Calculated properties

- Si2N2O (Cmc21), N on O's site next to a vacancy of O, charge 0, spin 1/2, about Cs symmetry, nucleus: N with 3 Si at 1.72 to 1.73 Å, 2.74 Å from the atom with the most spin, mean of 2 alike: r²SCAN on HSE06 geometries quadrupole coupling eQVzz/h of ¹⁴N -1.88 MHz, net spin on the atom (in its Voronoi cell) 0.037 electrons
- the gas-phase dissociative ionization e⁻ + Me2SO2 → CH3SO2 + CH3⁺ + 2 e⁻, parent molecule: dimethyl sulfone: PBE0-D3(BJ)//ωB97X-D3(BJ) (remark: not checked against measurements) thermochemical threshold energy at 0 K 12.91 eV